According to HSE06 on r2SCAN geometries, an O atom (bonded to 3 In and 1 Zn; 3.77 Å from the defect) at interstitial H (charge -1; as H on metal; nearest metals In at 1.9 Å, In at 2.1 Å, In at 2.8 Å, In at 2.8 Å and Zn at 2.9 Å) in a-InGaZnO4 (low density, 4.75 g/cc) (remark: such values missed their lab check; a learned potential made the glass; the structure isn't a minimum in HSE06; usually not the lowest form at this charge) has a C_Q(¹⁷O) of 1.63 MHz.